Calculated properties

At the PBE0-D3(BJ)/SMD//B3LYP-D4 with no outer waters level, the aqueous conversion of [Cu(CH5N)(H2O)3]⁺ (roughly seesaw, singlet, ligand bound by 1 amine N) to [Cu(CH5N)(H2O)]⁺ (linear, singlet, ligand bound by 1 amine N) (balanced by liquid water; ligand, in any protonation state: methylamine) (remark: not checked against measurements) shows a standard-state Gibbs free energy change (25 °C) of -15.2 kJ mol⁻¹. At the PBE0-D3(BJ)/SMD//B3LYP-D4 with no outer waters level, the aqueous conversion of [Fe(OH)2(H2O)4]⁺ (distorted octahedral, sextet) to [Fe(OH)2(H2O)3]⁺ (trigonal bipyramidal, sextet) (balanced by liquid water) (remark: not checked against measurements) shows a standard-state Gibbs free energy change (25 °C) of 2.7 kJ mol⁻¹. According to ωB97M-V/SMD//B3LYP-D4 with 12 explicit outer waters and a learned potential's vibrations, the aqueous conversion of [Ni(C4H4O5)(H2O)5] (octahedral, triplet, ligand bound by 1 carboxyl O, protonated at alcohol O) to [Ni(C4H4O5)(H2O)3] (octahedral, triplet, ligand bound by 1 alcohol OH and 2 carboxyl O, protonated at coordinated alcohol O) (balanced by liquid water; ligand, in any protonation state: L-malate) (remark: not checked against measurements; unsure by about 10 kJ/mol) has a standard-state Gibbs free energy change (25 °C) of 6.0 kJ mol⁻¹. According to ωB97M-V/SMD//B3LYP-D4 with 12 explicit outer waters and a learned potential's vibrations, the aqueous conversion of [Mg(HO2)(OH)(H2O)4] (octahedral, singlet, ligand bound by 1 O, protonated at O) to [Mg(H2O2)(OH)2(H2O)2] (trigonal bipyramidal, singlet, ligand bound by 1 OH, protonated at O and coordinated O) (balanced by liquid water; ligand, in any protonation state: peroxide) (remark: not checked against measurements; unsure by about 10 kJ/mol) has a standard-state Gibbs free energy change (25 °C) of 25.0 kJ mol⁻¹. At the ωB97M-V/SMD//B3LYP-D4 with no outer waters level, the aqueous conversion of [Ru(C2H4NO2)(H2O)4]⁺ (octahedral, singlet, ligand bound by 1 amine N and 1 carboxyl O) to [Ru(C2H4NO2)(H2O)5]⁺ (octahedral, singlet, ligand bound by 1 amine N) (balanced by liquid water; ligand, in any protonation state: glycinate) (remark: not checked against measurements) shows a standard-state Gibbs free energy change (25 °C) of 35.7 kJ mol⁻¹. According to ωB97M-V/SMD//B3LYP-D4 with 12 explicit outer waters and a learned potential's vibrations, the aqueous conversion of [Mn(NH3)3(OH)(H2O)]⁺ (trigonal bipyramidal, sextet) to [Mn(NH3)3(OH)(H2O)2]⁺ (octahedral, sextet) (liquid water as the balancing species) (remark: not checked against measurements; unsure by about 10 kJ/mol) has a standard-state Gibbs free energy change (25 °C) of 1.0 kJ mol⁻¹. According to r2SCAN-D4/SMD//B3LYP-D4 with no outer waters, the aqueous conversion of [SnCl(H2O)5]³⁺ (octahedral, singlet) to [SnCl(H2O)6]³⁺ (pentagonal bipyramidal, singlet) (liquid water as the balancing species) (remark: not checked against measurements) has a standard-state Gibbs free energy change (25 °C) of 8.5 kJ mol⁻¹. According to ωB97M-V/SMD//B3LYP-D4 with 12 explicit outer waters and a learned potential's vibrations, the aqueous conversion of [Cu(C5HF6O2)(H2O)2] (tetrahedral, singlet, ligand bound by 2 carbonyl O) to [Cu(C5HF6O2)(H2O)] (trigonal planar, singlet, ligand bound by 2 carbonyl O) (balanced by liquid water; ligand, in any protonation state: hexafluoroacetylacetonate) (remark: not checked against measurements; unsure by about 10 kJ/mol) has a standard-state Gibbs free energy change (25 °C) of 8.0 kJ mol⁻¹. According to PBE0-D3(BJ)/SMD//B3LYP-D4 with no outer waters, the aqueous conversion of [Ni(C3H2O4)(OH)(H2O)3]⁻ (octahedral, triplet, ligand bound by 2 carboxyl O) to [Ni(C3H2O4)(OH)(H2O)2]⁻ (square pyramidal, triplet, ligand bound by 2 carboxyl O) (balanced by liquid water; ligand, in any protonation state: malonate) (remark: not checked against measurements) has a standard-state Gibbs free energy change (25 °C) of 4.1 kJ mol⁻¹. According to ωB97M-V/SMD//B3LYP-D4 with no outer waters, the aqueous conversion of [SbCl(OH)2] (trigonal pyramidal, singlet) to [SbCl(OH)2(H2O)] (seesaw, singlet) (liquid water as the balancing species) (remark: not checked against measurements) has a standard-state Gibbs free energy change (25 °C) of 4.0 kJ mol⁻¹. At the LC-ωPBE-D3(BJ)/SMD//B3LYP-D4 with no outer waters level, the aqueous conversion of [Fe(C2H3O2)(OH)(H2O)4]⁺ (octahedral, sextet, ligand bound by 1 carboxyl O) to [Fe(C2H3O2)(OH)(H2O)3]⁺ (octahedral, sextet, ligand bound by 2 carboxyl O) (balanced by liquid water; ligand, in any protonation state: acetate) (remark: not checked against measurements) shows a standard-state Gibbs free energy change (25 °C) of -5.4 kJ mol⁻¹. At the PBE0-D3(BJ)/SMD//B3LYP-D4 with no outer waters level, the coordination change from octahedral [SiF5(H2O)]⁻ to trigonal bipyramidal [SiF5]⁻ in aqueous medium (spin multiplicity 1 for both) (liquid water as the balancing species) (remark: not checked against measurements) shows a standard-state Gibbs free energy change (25 °C) of -12.4 kJ mol⁻¹. According to r2SCAN-D4/SMD//B3LYP-D4 with no outer waters, the aqueous conversion of [CoF4(H2O)2]⁻ (octahedral, singlet) to [CoF4(H2O)]⁻ (trigonal bipyramidal, quintet) (liquid water as the balancing species) (remark: not checked against measurements) has a standard-state Gibbs free energy change (25 °C) of -18.1 kJ mol⁻¹. At the r2SCAN-D4/SMD//B3LYP-D4 with no outer waters level, the aqueous conversion of [Co(C2H7O7P2)(H2O)4]⁺ (octahedral, quartet, ligand bound by 2 phosphoryl O, protonated at alcohol O and phosphoryl O ×3) to [Co(C2H7O7P2)(H2O)5]⁺ (octahedral, quartet, ligand bound by 1 phosphoryl O, protonated at alcohol O and phosphoryl O ×3) (balanced by liquid water; ligand, in any protonation state: 1-hydroxyethane-1,1-diphosphonate) (remark: not checked against measurements) shows a standard-state Gibbs free energy change (25 °C) of 1.4 kJ mol⁻¹. According to PBE0-D3(BJ)/SMD//B3LYP-D4 with no outer waters, the aqueous conversion of [In(C2H3N3)(OH)(H2O)4]²⁺ (octahedral, singlet, ligand bound by 1 ring N, protonated at ring N) to [In(C2H3N3)(OH)(H2O)5]²⁺ (pentagonal bipyramidal, singlet, ligand bound by 1 ring N, protonated at ring N) (balanced by liquid water; ligand, in any protonation state: 1,2,3-triazole) (remark: not checked against measurements) has a standard-state Gibbs free energy change (25 °C) of 22.6 kJ mol⁻¹. According to PBE0-D3(BJ)/SMD//B3LYP-D4 with no outer waters, the aqueous conversion of [NiCl4(H2O)2]²⁻ (octahedral, triplet) to [NiCl4(H2O)]²⁻ (square pyramidal, triplet) (balanced by liquid water) (remark: not checked against measurements; a species may have a lower form) has a standard-state Gibbs free energy change (25 °C) of -9.1 kJ mol⁻¹. According to LC-ωPBE-D3(BJ)/SMD//B3LYP-D4 with no outer waters, the aqueous conversion of [Zr(OH)2(H2O)6]²⁺ (dodecahedral, singlet) to [Zr(OH)2(H2O)5]²⁺ (pentagonal bipyramidal, singlet) (balanced by liquid water) (remark: not checked against measurements) has a standard-state Gibbs free energy change (25 °C) of -12.0 kJ mol⁻¹. According to r2SCAN-D4/SMD//B3LYP-D4 with no outer waters, the aqueous conversion of [Ta(HCO3)(OH)4(H2O)] (distorted octahedral, singlet, ligand bound by 1 O, protonated at O) to [Ta(CO3)(OH)3(H2O)] (octahedral, singlet, ligand bound by 2 O) (balanced by liquid water; ligand, in any protonation state: carbonate) (remark: not checked against measurements) has a standard-state Gibbs free energy change (25 °C) of -3.5 kJ mol⁻¹. According to PBE0-D3(BJ)/SMD//B3LYP-D4 with no outer waters, the aqueous conversion of [Cu(CH4N2S)(H2O)5]²⁺ (octahedral, doublet, ligand bound by 1 S) to [Cu(CH4N2S)(H2O)4]²⁺ (square pyramidal, doublet, ligand bound by 1 S) (balanced by liquid water; ligand, in any protonation state: thiourea) (remark: not checked against measurements; a structure keeps a stray imaginary mode) has a standard-state Gibbs free energy change (25 °C) of -4.8 kJ mol⁻¹. At the r2SCAN-D4/SMD//B3LYP-D4 with no outer waters level, the aqueous conversion of [RuF2(OH)2(H2O)2]⁻ (octahedral, doublet) to [RuF2(OH)2]⁻ (square planar, quartet) (liquid water as the balancing species) (remark: not checked against measurements) shows a standard-state Gibbs free energy change (25 °C) of -41.8 kJ mol⁻¹. According to ωB97M-V/SMD//B3LYP-D4 with no outer waters, the aqueous conversion of [TiO(NO3)(OH)(H2O)3] (distorted octahedral, singlet, ligand bound by 1 O) to [TiO(NO3)(OH)(H2O)2] (octahedral, singlet, ligand bound by 2 O) (balanced by liquid water; ligand, in any protonation state: nitrate) (remark: not checked against measurements) has a standard-state Gibbs free energy change (25 °C) of -3.4 kJ mol⁻¹. At the ωB97M-V/SMD//B3LYP-D4 with 12 explicit outer waters and a learned potential's vibrations level, the aqueous conversion of [Bi(NO3)(H2O)7]²⁺ (dodecahedral, singlet, ligand bound by 1 O) to [Bi(NO3)(H2O)6]²⁺ (dodecahedral, singlet, ligand bound by 2 O) (balanced by liquid water; ligand, in any protonation state: nitrate) (remark: not checked against measurements; unsure by about 10 kJ/mol; a species often fell apart among outer waters) shows a standard-state Gibbs free energy change (25 °C) of 1.0 kJ mol⁻¹. According to r2SCAN-D4/SMD//B3LYP-D4 with no outer waters, the aqueous conversion of [Ce(SO4)(OH)(H2O)6] (dodecahedral, doublet, ligand bound by 1 sulfuryl O) to [Ce(SO4)(OH)(H2O)4] (pentagonal bipyramidal, doublet, ligand bound by 2 sulfuryl O) (balanced by liquid water; ligand, in any protonation state: sulfate) (remark: not checked against measurements; Ce's f orbital was held fixed, which can move it by several kJ/mol) has a standard-state Gibbs free energy change (25 °C) of 3.2 kJ mol⁻¹. According to ωB97M-V/SMD//B3LYP-D4 with no outer waters, the aqueous conversion of [Ga(C6H5N3)(OH)(H2O)4]²⁺ (octahedral, singlet, ligand bound by 1 ring N, protonated at ring N) to [Ga(C6H5N3)(OH)(H2O)3]²⁺ (trigonal bipyramidal, singlet, ligand bound by 1 ring N, protonated at ring N) (balanced by liquid water; ligand, in any protonation state: benzotriazole) (remark: not checked against measurements) has a standard-state Gibbs free energy change (25 °C) of 18.8 kJ mol⁻¹. At the LC-ωPBE-D3(BJ)/SMD//B3LYP-D4 with no outer waters level, the aqueous conversion of [Sr(HPO4)(H2O)7] (square antiprismatic, singlet, ligand bound by 1 phosphoryl O, protonated at phosphoryl O) to [Sr(HPO4)(H2O)6] (pentagonal bipyramidal, singlet, ligand bound by 1 phosphoryl O, protonated at phosphoryl O) (balanced by liquid water; ligand, in any protonation state: phosphate) (remark: not checked against measurements) shows a standard-state Gibbs free energy change (25 °C) of 4.8 kJ mol⁻¹. According to ωB97M-V/SMD//B3LYP-D4 with no outer waters, the aqueous conversion of [Zn(NH2OH)2(H2O)4]²⁺ (octahedral, singlet, ligand bound by 1 O on N and 1 amine N, protonated at O on N and amine N) to [Zn(NH2OH)2(H2O)3]²⁺ (trigonal bipyramidal, singlet, ligand bound by 1 O on N and 1 amine N, protonated at O on N and amine N) (balanced by liquid water; ligand, in any protonation state: hydroxylamine) (remark: not checked against measurements; a structure keeps a stray imaginary mode) has a standard-state Gibbs free energy change (25 °C) of 12.0 kJ mol⁻¹. According to PBE0-D3(BJ)/SMD//B3LYP-D4 with no outer waters, the aqueous conversion of [Co(OH)2(H2O)4]⁺ (octahedral, singlet) to [Co(OH)2(H2O)3]⁺ (trigonal bipyramidal, quintet) (liquid water as the balancing species) (remark: not checked against measurements) has a standard-state Gibbs free energy change (25 °C) of -35.0 kJ mol⁻¹. At the r2SCAN-D4/SMD//B3LYP-D4 with no outer waters level, the aqueous conversion of [HfF(H2O)7]³⁺ (dodecahedral, singlet) to [HfF(H2O)8]³⁺ (tricapped trigonal prismatic, singlet) (liquid water as the balancing species) (remark: not checked against measurements) shows a standard-state Gibbs free energy change (25 °C) of 21.9 kJ mol⁻¹. At the r2SCAN-D4/SMD//B3LYP-D4 with no outer waters level, the aqueous conversion of [Fe(NH3)4(H2O)2]²⁺ (octahedral, quintet) to [Fe(NH3)4(H2O)]²⁺ (trigonal bipyramidal, quintet) (liquid water as the balancing species) (remark: not checked against measurements; a species may have a lower form) shows a standard-state Gibbs free energy change (25 °C) of 7.8 kJ mol⁻¹. According to ωB97M-V/SMD//B3LYP-D4 with no outer waters, the aqueous conversion of [Co(C4H5NO4)(H2O)3] (octahedral, quartet, ligand bound by 1 amine N and 2 carboxyl O) to [Co(C4H5NO4)(H2O)2] (trigonal bipyramidal, quartet, ligand bound by 1 amine N and 2 carboxyl O) (balanced by liquid water; ligand, in any protonation state: iminodiacetate) (remark: not checked against measurements) has a standard-state Gibbs free energy change (25 °C) of 11.4 kJ mol⁻¹. According to ωB97M-V/SMD//B3LYP-D4 with no outer waters, the aqueous conversion of [Co(H3SiO4)2(H2O)4] (octahedral, quartet, ligand bound by 2 O, protonated at O ×6) to [Co(H3SiO4)2(H2O)3] (trigonal bipyramidal, quartet, ligand bound by 2 O, protonated at O ×6) (balanced by liquid water; ligand, in any protonation state: silicate) (remark: not checked against measurements) has a standard-state Gibbs free energy change (25 °C) of 4.3 kJ mol⁻¹. At the PBE0-D3(BJ)/SMD//B3LYP-D4 with no outer waters level, the aqueous conversion of [YF5(H2O)]²⁻ (octahedral, singlet) to [YF5]²⁻ (trigonal bipyramidal, singlet) (liquid water as the balancing species) (remark: not checked against measurements) shows a standard-state Gibbs free energy change (25 °C) of -1.4 kJ mol⁻¹.